Simulation summary

MoP2 (Pa-3, #205); MACE-MPA-0 (machine-learned potential); volume: 18.1 Å³ per atom
In3AsSb2 (P-3m1, #164), P-3m1 ordering, 17% unlike pairs; PBEsol+D3(BJ); D(E) averaged from about 0.4 eV below to about 0.4 eV above EF: 0.540 states/eV per atom